r²SCAN with HSE06 band edges run on Ag10Si3S11 in #2, S-on-Si antisite, Wyck. 2i, x/a = 0.3, y/b = 0.51, z/c = 0.3 (remark: further charges may be stable) finished: ZPL position for electron capture by a center of charge 0 = 1.07 eV, lattice reorganization energy λ (e⁻ capture, initial q = 0) = 0.41 eV, average phonon energy ⟨ħω⟩ for electron trapping at a defect of charge 0 = 25 meV, classical electron capture barrier ΔE_b (initial charge 0) = 0.26 eV, PL peak position for radiative electron capture by the 0 charge state = 0.65 eV, full width at half maximum of the emission band at 300 K for electron capture at charge 0 = 0.36 eV
r²SCAN+rVV10 with HSE06 band edges run on Ag2GaAlTe4 in #82, Te monovacancy finished: number of unpaired electrons in the +2 charge state = 0.00, number of unpaired electrons in the 0 charge state = 0.00, number of unpaired electrons in the -1 charge state = 1, number of unpaired electrons in the -2 charge state = 0.00